DFT-r2SCAN run on TaAl3 in I4/mmm, D022 structure, under a constant hydrostatic pressure of 8 GPa, in tension along [100], other stresses relaxed, stress and strain counted from the hydrostatic state (remark: past the first instability in r2SCAN) finished: Ta-Al bond length (most elongated bond of this type) under a tensile strain of 17.5% = 3.119 Å